compound & space group & case & method & remark & result & experimental value \\
\hline
a-HfO$_{2}$ (6.7 OH/nm²) & - & reaction O-H* + HfCl4 → O-HfCl3* + HCl at a full inhibitor layer of (dimethylamino)trimethylsilane (bound by SiMe3(NMe2) + H* → SiC3H9* + C2H7N; 2.5 per nm²), less one molecule per cell,, 1.19 nm² supercell, gas pressure 10 Pa & transition-state theory on HSE06-D3(BJ)//r2SCAN+rVV10 & not checked against measurements; from a constrained structure, not a true saddle; one patch of a glass that a learned potential made; other bonds change too; the products lie above the transition state; with estimated vibrations & log10 of the net rate per site in s⁻¹, ignoring competing reactions (150 °C) -4.9; log10 of the net rate per site in s⁻¹, ignoring competing reactions (250 °C) -1.4; log10 of the net rate per site in s⁻¹, ignoring competing reactions (350 °C) 0.9 & - \\
two-atom system of uncharged Nb and Sn in free space & - & minimum-energy electronic state among those found & scalar-relativistic r2SCAN & - & energy of the next electron configuration found above the lowest (0.35 Å apart) 0.42 eV; energy of the next electron configuration found above the lowest (0.4 Å apart) 0.53 eV; energy of the next electron configuration found above the lowest (0.45 Å apart) 0.42 eV; energy of the next electron configuration found above the lowest (0.5 Å apart) 0.13 eV; energy of the next electron configuration found above the lowest (0.6 Å apart) 0.77 eV; energy of the next electron configuration found above the lowest (0.7 Å apart) 0.18 eV & - \\
LaMg$_{4}$Cu intermetallic & P-62m & relaxed using the r2SCAN functional & r2SCAN & - & ballistic conductance per area (across the (0001) plane) 0.579 ×10¹⁵ S/m²; ballistic conductance per area (across the (10-10) plane) 0.248 ×10¹⁵ S/m²; ballistic conductance per area (across the (11-20) plane) 0.251 ×10¹⁵ S/m²; ballistic conductance per area (across the (10-11) plane) 0.539 ×10¹⁵ S/m² & - \\
bare Ru(0001) surface & - & reaction [C4H7O]* + Hf(MeCp)2Me(OMe) → Me* + [C4H7O]Hf(MeCp)2(OMe)* (Hf(MeCp)2Me(OMe) = methoxo(methyl)bis(methylcyclopentadienyl)hafnium) at a full inhibitor layer of butanal (bound by butanal → C4H7O* + ½ H2; 3.8 per nm²), 1.57 nm² supercell, gas pressure 10 Pa & transition-state theory on optB88-vdW//r2SCAN+rVV10 & not checked against measurements; a product has no bond to the surface, and might desorb; an unconfirmed saddle; the product can fall back, so it assumes a further step that takes 1 s; with estimated vibrations & log10 of the net rate per site in s⁻¹, ignoring competing reactions (150 °C) -9.6; log10 of the net rate per site in s⁻¹, ignoring competing reactions (250 °C) -8.6; log10 of the net rate per site in s⁻¹, ignoring competing reactions (350 °C) -7.9 & - \\
a-In–Ga–Zn–O with cation ratio In:Ga:Zn = 1:3:6 & - & Ga atom (neighbours O at 1.87, 1.94 and 1.94 Å; H at 1.59 Å; nearest metal Zn at 2.81 Å; 1.59 Å from the defect) at interstitial H (charge -1; as H on metal; nearest metals Ga at 1.6 Å, Ga at 2.3 Å, Zn at 2.6 Å, Zn at 3.1 Å and Zn at 3.3 Å) & r2SCAN & such values missed their lab check; a learned potential made the glass; usually not the lowest form at this charge & quadrupole coupling C_Q of ⁷¹Ga 21.9 MHz; field-gradient asymmetry η 0.15 & - \\
amorphous SiO2 of low density & - & reaction Si-O + HF → Si-F + H-O of one molecule with one Si-O bond, at one 1.62 Å bond picked as typical, with the attacked Si bonded to 4 O, and the leaving O to 2 Si at an angle of 129° to the bond & PBE0-D3(BJ) on r2SCAN+rVV10 geometries & the same calculation in r2SCAN+rVV10 missed its lab check on reaction energies; the glass is a bond-switching model & reaction energy (from the free gas and the empty glass, negative if favourable) 0.36 eV & - \\
amorphous InGaZnO$_{4}$ generated with a cooling rate of 3 K/ps & - & Zn atom (bonded to 4 O; 3.52 Å from the defect) at an O vacancy holding two H (charge 0; as two H on metals; the missing O was bonded to 2 In and 1 Zn; nearest metals In at 2.0 Å, In at 2.1 Å, Zn at 2.2 Å, Ga at 2.9 Å and Zn at 3.3 Å) & r2SCAN & not checked against measurements; a learned potential made the glass; with the core hole its sign may differ & initial-state Zn 1s binding-energy shift (relative to its element's mean in the defect-free film) -0.05 eV; initial-state Zn 1s binding-energy shift (relative to the same atom without the defect) -0.11 eV & - \\
a-In–Ga–Zn–O with cation ratio In:Ga:Zn = 1:1:2 & - & O atom (bonded to 3 In and 1 Zn; 2.73 Å from the defect) at interstitial H (charge -1; as H on metal; nearest metals Zn at 1.7 Å, In at 1.9 Å, Zn at 2.7 Å, Ga at 2.9 Å and Zn at 3.4 Å) & HSE06 on r2SCAN geometries & such values missed their lab check; a learned potential made the glass; usually not the lowest form at this charge; includes a lasting rearrangement of the glass & quadrupole coupling C_Q of ¹⁷O -1.38 MHz & - \\
Si(100)-(2×1), with one H on each dimer atom & - & reaction Mo(NMe2)4 → Mo(NMe2)3* + NMe2* (opening one of the surface's Si-Si bonds; Mo(NMe2)4 = tetrakis(dimethylamido)molybdenum), 1.18 nm² cell, gas at 10 Pa & transition-state theory on HSE06-D3(BJ)//r2SCAN+rVV10 & r2SCAN+rVV10 missed its lab check on sticking probabilities; a higher saddle may lie on the way; a structure isn't fully relaxed; an electron probably moves on adsorption; an unconfirmed saddle; with estimated vibrations & log10 of the rate constant of the reaction from the adsorbed state in s⁻¹ (250 °C) 2.4 & - \\
Te segregated to a substitutional site at the Σ5 (210)[001] STGB in fcc Cu & - & areal density of 1 Te per 0.14 nm² of interface, extension normal to the interface at 0 K, in-plane cell vectors frozen, 30-site bicrystal, minimum width 3.6 Å, interfaces 12 Å apart, strain relative to the Te-free bicrystal length, tensile stress positive & RPBE & not fully relaxed & normal stress (at 15.75% strain) 4.9 GPa; normal stress (at 16.5% strain) 4.8 GPa; normal stress (at 18% strain) 4.5 GPa & - \\
formation of HF* and Al* from AlF* and H* on W(110) & - & - & harmonic transition-state theory on optB88-vdW//rev-vdW-DF2 & the same calculation in rev-vdW-DF2 missed its lab check on barriers & log10 of the forward rate constant in s⁻¹ (200 °C, per site at unit coverages) -13.8; log10 of the forward rate constant in s⁻¹ (300 °C, per site at unit coverages) -8.9; log10 of the forward rate constant in s⁻¹ (400 °C, per site at unit coverages) -5.5; log10 of the backward rate constant in s⁻¹ (300 °C, per site at unit coverages) 12.2 & - \\
H adlayer on the Si-terminated CoSi$_{2}$(111) surface & - & surface cell area 1.12 nm² & rev-vdW-DF2 & not checked against measurements; lies above a mixture of thinner and denser layers in rev-vdW-DF2 & mean formation energy per adsorbate (8.1 per nm², against H2(g)) -0.27 eV & - \\
gaseous HfCp & - & name: (cyclopentadienyl)hafnium & PBE0-D3(BJ)//ωB97X-D3(BJ) & not checked against measurements; more diffuse functions might bind the anion more & adiabatic electron affinity 0.49 eV; anion vertical detachment energy 0.45 eV & - \\
hydrogenated amorphous silicon carbide (SiC:H) with 42% H (modelled as Si40C44H60) & - & reaction Si-Si + H2O → Si-OH + H-Si of one molecule with one Si-Si bond, at one 2.4 Å bond picked for a low transition state, with the attacked Si bonded to 3 C and 1 Si, and the leaving Si to 3 C and 1 Si at angles of 96°, 101° and 118° to the bond & r2SCAN+rVV10 & the glass is a bond-switching model; other bonds change too & zero-point correction to the transition-state energy (relative to the free gas and the empty glass) -0.06 eV & - \\
gas-phase dissociation SiBr(OMe)2⁻ → SiBr(OMe)⁻ + OCH3 & - & - & ωB97M-V//ωB97X-D3(BJ) & not checked against measurements & dissociation energy at 0 K 4.51 eV & - \\
β-Si3N4 & P63/m & Ir on Si's site, net spin 1 μB at charge -4 and 0 μB at charge -5 & DD-r2SCAN & an unsure charge correction; such barriers missed their lab check, and real ones can be far lower & classical capture barrier from the configuration-coordinate curves (electron capture at charge -4) 0.00 eV; Marcus capture barrier (electron capture at charge -4) 0.00 eV & - \\
SiH$_{2}$_ads on iridium (111) & - & - & rev-vdW-DF2 & this method missed its lab check & formation energy (against SiH4(g) and H2(g)) -1.70 eV & - \\
CH3CH2CHCH2 adsorbed on Mo(110) & - & - & rev-vdW-DF2 & - & zero-point energy change on adsorption -0.07 eV; net Bader charge on the adsorbate -0.80 e; work function change on adsorption (one adsorbate per 1.12 nm²) -0.63 eV; highest harmonic wavenumber of the adsorbate 3006 cm-1 & - \\
gas-phase dissociative electron attachment e⁻ + SnMe2(NH2) → SnMe(NH2) + CH3⁻ & - & - & r2SCAN-D4//ωB97X-D3(BJ) & not checked against measurements & thermochemical threshold energy at 0 K 1.31 eV & - \\
Pt & Fm-3m & Zn_Pt at the (111) CTB & r2SCAN & this method missed its lab check & change in the fault energy per 1% of sites (estimated for a dilute random solution) -1.6 mJ/m² & - \\
Ag & - & Ru-vacancy pair (Ru$_{Ag}$–V$_{Ag}$), in the lowest-lying minimum on its diffusion path & PBEsol & - & local moment on the solute 0.0 μB; change in the total moment from the defect 0.0 μB & - \\
COH* → OH* + C* on Rh(211) & - & - & RPBE//rev-vdW-DF2 & not checked against measurements & reaction energy (each species adsorbed separately) -0.36 eV & - \\
NiAl intermetallic & Pm-3m & under [111] uniaxial compressive stress & r2SCAN & past the first instability in r2SCAN & volume change (at 24% compressive strain) -15.7 %; volume change (at 26% compressive strain) -16.8 %; volume change (at 28% compressive strain) -17.9 %; volume change (at 30% compressive strain) -19.1 % & - \\
wurtzite Al0.83Sc0.17N with compensating vacancies on 2.08% of the cation sites and compensating vacancies on 2.08% of the N sites & - & stress-free, one quasi-random Al39Sc8N47 cell, uniform polarization reversal through the layered hexagonal structure & LDA & - & spontaneous polarization (half the charge switched along c) 115.3 μC/cm² & - \\
gas-phase reaction AlH2(iPr) → AlH + C3H8 & - & - & r2SCAN-D4//PBE0-D3(BJ) & not checked against measurements & reaction enthalpy at 298 K 111.3 kJ/mol & - \\
LaPdTl intermetallic & P-62m & - & r2SCAN & - & lattice constant a 7.968 Å; lattice constant c 4.033 Å & a = 7.873, c = 4.027 Å (Fe2P type) \\
rhombohedral LaAlO$_{3}$ & R-3c & vacancy-H pair (V$_{O}$–H$_{i}$), charge +1, C2 symmetry, local vibrational mode: the highest of 3 & RPBE at r2SCAN's lattice & the H fills the vacancy; rough, as the stretch pulls hard on its neighbours & harmonic wavenumber (80-site cell, one k-point) 1178 cm-1 & - \\
CNH* → CN* + H* on the N-terminated ε-TaN(10-11) surface & - & - & optB88-vdW//rev-vdW-DF2 & the same calculation in rev-vdW-DF2 missed its lab check; a much lower path may exist & activation barrier from the adsorbed reactant 1.12 eV & - \\
pseudomorphic Ru on a MoS$_{2}$ monolayer & - & - & r2SCAN+rVV10 & - & biaxial misfit strain (positive if stretched) (against its own hcp (0001)) 17.6 % & - \\
gas-phase reaction MoO2Br2 + SiF(OH)(OSiH3)2 → MoO2(OSiF(OSiH3)2)Br + HBr & - & second reactant: a molecular model of a silanol beside a fluoride; surface modeled: silica & transition-state theory with Eckart tunneling on PBE0-D3(BJ)//ωB97X-D3(BJ) & not checked against measurements & log10 of the rate constant in cm³ molecule⁻¹ s⁻¹ (100 °C, high-pressure limit) -22.4; log10 of the rate constant in cm³ molecule⁻¹ s⁻¹ (200 °C, high-pressure limit) -21.4; log10 of the rate constant in cm³ molecule⁻¹ s⁻¹ (300 °C, high-pressure limit) -20.6; log10 of the rate constant in cm³ molecule⁻¹ s⁻¹ (400 °C, high-pressure limit) -20.1 & - \\
HfZrO4 & Pc & C on O's site, an ordered alloy, in its lowest form at each charge & HSE06 & not checked against measurements & transition level above valence band (+3/+2) 2.94 eV; pressure coefficient of the transition level's height above the valence band (+3/+2) -15 meV/GPa; pressure coefficient of the transition level's depth below the conduction band (+3/+2) 26 meV/GPa & - \\
amorphous In-Zn-O with In:Zn = 1:3 & - & H atom (neighbours Zn at 1.69 Å (which has 3 O), In at 1.87 Å (4 O); nearest O at 2.66 and 2.79 Å) at an O vacancy holding one H (charge +1; as H on metal; the missing O was bonded to 2 In and 2 Zn; nearest metals Zn at 1.8 Å, In at 2.2 Å, In at 2.4 Å, Zn at 2.6 Å and Zn at 3.0 Å) & LAK on r2SCAN geometries & such values missed their lab check, which had only other elements; a learned potential made the glass & quadrupole coupling C_Q of ²H 0.070 MHz; field-gradient asymmetry η 0.28 & - \\